{"formula": "K2Ag2SnSe4", "sg": "Ibam", "xc": "r2SCAN meta-GGA", "density [g/cm³]": 4.72, "energy above competing phases [meV/atom]": -1, "cohesive energy [eV/atom]": 3.07, "measured": "K2Ag2SnSe4 (monoclinic): density = 4.845 g/cm³ (single crystal, X-ray density)"}